With PBE0-D3(BJ), we obtain for the gas-phase reaction GaH2(NEt2) → GaH + HNEt2 (remark: not checked against measurements) a reaction enthalpy at 298 K of 111.6 kJ/mol and a reaction entropy at 298 K and 1 bar of 145 J/(mol K). With r²SCAN, we obtain for an In atom (bonded to 5 O; to 6 O without the defect; 2.45 Å from the defect) at an O vacancy holding two H (charge +2; as one H on metal and a hydroxyl; the missing O was bonded to 2 In and 2 Zn; nearest metals Zn at 1.8 Å, In at 2.1 Å, In at 2.4 Å, Zn at 3.0 Å and Ga at 3.4 Å) in amorphous In-Ga-Zn oxide (In:Ga:Zn = 1:1:2) (remark: such values missed their lab check, which had only other elements; a learned potential made the glass) a quadrupole coupling C_Q of ¹¹⁵In of -240 MHz and a field-gradient asymmetry η of 0.87. Calculations on a defect pair of C incorporated on the O sublattice and Mg incorporated on the Hf sublattice (C_O–Mg_Hf) in monoclinic HfO2 [No. 14] (most stable configuration of each charge state) with HSE (remark: its two charges lie on unlike sites or axes; not checked against measurements) yield a transition level above valence band (+1/0) of 3.54 eV, a pressure coefficient of the transition level's height above the valence band (+1/0) of 16 meV/GPa and a pressure coefficient of the transition level's depth below the conduction band (+1/0) of -15 meV/GPa. With PBE0-D3(BJ)/SMD//B3LYP-D4, we obtain for the aqueous cleavage of the Si-N bond of Si(SiH3)(NH2)2-NHSiH3 (a cluster model of silicon-rich nitride) by OH⁻ (1 M etchant, 3 more waters treated explicitly, associative channel) (remark: this method missed its lab check) a Gibbs energy of the reactant complex relative to the separated reactants (25 °C) of 29.1 kJ/mol, a Gibbs energy of the first transition state relative to the separated reactants (Si-O forms, 25 °C) of 53.2 kJ/mol, a Gibbs energy of the intermediate relative to the separated reactants (adduct, 25 °C) of 24.7 kJ/mol, a Gibbs energy of the second transition state relative to the separated reactants (Si-N breaks and H transfer, 25 °C) of 48.5 kJ/mol and a Gibbs energy of the product complex relative to the separated reactants (25 °C) of -23.4 kJ/mol. With HISS, we obtain for a Si dangling bond (backed by two Ge and one O) with B in place of the Si near the interface of HfO2/SiO2 on Si0.75Ge0.25(001) strained to Si (Si0.75Ge0.25 side of interface 4, the lower (001) face of Si0.75Ge0.25 against SiO2, 0.4 Å in) (remark: one site in one model; shallow levels aren't counted) a stable charge across the gap of Si0.75Ge0.25 of 0.00 e. Calculations on an interstitial O2 molecule in amorphous InGaZnO4 (cooled at 270 K/ps) (at a site beside a void where it rests at charge 0 as a triplet O2 molecule, with O bonded to no metal, and O bonded to no metal, Fermi level at the conduction band minimum, against O2 gas) with HISS (remark: a learned potential made the glass; not checked against measurements, and a related check on crystals missed; without dispersion; one site in one model) yield a formation energy (charge 0) of 0.73 eV. Calculations on Al(C2H5)2Cl* → Al(C2H5)2* + Cl* on the Al-terminated θ-CuAl2(001) surface with r2SCAN+rVV10//rev-vdW-DF2 (remark: this method puts whole depositions too far uphill) yield a reaction energy (each species adsorbed separately) of 0.29 eV. With PBE0-D3(BJ)/SMD//B3LYP-D4, we obtain for the splitting of the Si–Cl bond in Si(SiH3)3–Cl (a cluster mimicking Si after halogen-based etching) on reaction with NH3 under aqueous conditions (1 M etchant, 3 more waters treated explicitly, associative channel) (remark: this method missed its lab check) a Gibbs energy of the reactant complex relative to the separated reactants (25 °C) of 27.7 kJ/mol, a Gibbs energy of the first transition state relative to the separated reactants (Si-N forms, 25 °C) of 44.3 kJ/mol and a Gibbs energy of the intermediate relative to the separated reactants (adduct, 25 °C) of 8.7 kJ/mol. Calculations on the gas-phase reaction PbBr2 → PbBr + Br with PBE0-D3(BJ) (remark: spin-orbit coupling is treated only roughly) yield a bond dissociation enthalpy at 298 K of 278.9 kJ/mol and a reaction entropy at 298 K and 1 bar of 113 J/(mol K). Calculations on an unsupported 8-cation-layer (101) slab cleaved from ferroelectric o-ZrO2 (Pca21) (polarization along c, 2 OH⁻ adsorbed on the positive surface and 2 H⁺ on the negative surface per 37 Å² cell) with r2SCAN+rVV10 (remark: not checked against measurements; includes the effect of the field from its faces' net charge; it may have no barrier to the lower form; only metastable) yield an excess stress per face along the cell's 5.06 Å edge (positive if tensile) of 1.11 N/m, an excess stress per face perpendicular to the cell's 5.06 Å edge (positive if tensile) of 3.88 N/m and a magnitude of the shear excess stress per face along the cell's 5.06 Å edge of 1.77 N/m. Calculations on an N atom (in C6H19N2Si, which has no bond to the surface; bonded to 2 C and Si) of reacted SiMe2(NMe2)2 (turned into C6H19N2Si (with H from the slab, with no bond to the surface)) on H-covered Ru(0001) (θ = 1 ML, fcc sites) (surface concentration Γ = 0.99 nm⁻²) with r2SCAN ΔSCF on r2SCAN+rVV10 geometries (remark: not checked against measurements; other products may be lower) yield an initial-state part of the N 1s shift (relative to N bonded to 2 C and Si in gaseous SiMe2(NMe2)2, after adding the adsorbate-free surface's work function) of 2.84 eV. Calculations on an O atom (of a hydroxyl; neighbours Zn at 2.06 Å (which has 4 O), In at 2.30 Å (6 O), In at 2.37 Å (6 O); H at 0.970 Å; 0.97 Å from the defect) at interstitial H (charge -1; as a hydroxyl; nearest metals Zn at 2.7 Å, In at 2.7 Å, In at 2.8 Å, Zn at 2.8 Å and In at 3.0 Å) in amorphous In-Zn oxide (In:Zn = 1:1) with LAK ΔSCF on r2SCAN geometries (remark: a learned potential made the glass; it may ionize in a larger cell; metals trap two of the electrons, and in HSE06 such forms are almost never as stable as charge +1; includes a lasting rearrangement of the glass; without the cell's charged background, about 0.2 eV higher per unit of positive charge) yield a core-level O 1s binding-energy shift (relative to its element's mean in the defect-free film) of 1.66 eV. Calculations on the reaction SiH2(OH)-Si(SiH3)3 + HF2⁻ (Si-Si cleavage, aqueous, Si cluster model) (1 M etchant, 3 more waters treated explicitly, associative channel) with ωB97M-V/SMD//B3LYP-D4 (remark: this method missed its lab check) yield an electronic energy of the product complex relative to the separated reactants of -161.8 kJ/mol. With CCSD(T)//PBE0-D3(BJ), we obtain for the gas-phase reaction TiI4 + H2O → TiI3(OH) + HI (remark: not checked against measurements; the barrier from the reactants' complex may be much higher) an activation enthalpy at 298 K (one step, from separated reactants) of 50.9 kJ/mol. Calculations on the clean Pt(111) surface after uptake of 15.0 Br atoms/nm² (0.80 nm² supercell) with r2SCAN+rVV10 (remark: a rebuilt layer, which a real surface needn't reach; from a provisional projection; r2SCAN+rVV10's magnetism here may be an artefact) yield a mean Br-Pt ICOHP (added Br bonded to 1 Pt) of -2.75 eV and a mean Br-Pt bond order ICOBI (added Br bonded to 1 Pt) of 0.54. Calculations on the gas-phase dissociative ionization e⁻ + SnH3F → SnH3 + F⁺ + 2 e⁻ with PBE0-D3(BJ)//ωB97X-D3(BJ) (remark: not checked against measurements) yield a thermochemical threshold energy at 0 K of 22.30 eV.